First-principles data

According to MS-PBEl, MnCoNiSn (F-43m) (on the lattice of MnCoNiAl) has a density of states within about 0.2 eV of the Fermi level of 0.546 states/eV per atom, a mean Fermi velocity of 4.169 10⁵ m/s, a spin polarisation near the Fermi level of -39.00 % and a largest spin moment on one atom of 3.502 μB.